Task: estimate the r²SCAN+rVV10 result for a trigonal CaMg2Sb2(0001)/tetragonal Ga2AsP(100) [zincblende (110)] stack.
Answer: work of separation W_sep 0.897 J/m², smallest cross-interface atomic separation 2.48 Å and interface dipole barrier -1.44 eV

Q: What does r²SCAN+rVV10 give for a face-centered cubic Au(100)/orthorhombic ZnAs(001) stack, coincidence cell 4 (remark: this method failed a lab check: work of separation)?
A: The work of separation W_sep is 1.51 J/m².